Simulation summary

Crystal & Case & Method & Remark & Bulk energy difference ΔE, parent phase minus monoclinic (P21/c) phase [meV per cation] \\
\hline
a free-standing (112) film of 6 cation layers cut from tetragonal (P42/nmc) ZrO2 & indexed on a 3.6 × 3.6 × 5.2 Å cell, bare, held to its symmetry & HSE06 on r²SCAN+rVV10 geometries & not checked against measurements & 95.3 \\
isolated slab with 6 metal-atom layers built from bulk ferroelectric Pca21 HfO2 in the (001) orientation & polar c axis, 2 H2O adsorbed on each surface per 26 Å² cell, surfaces labeled by the as-cut polarization & r²SCAN+rVV10 & not checked against measurements & 44.8 \\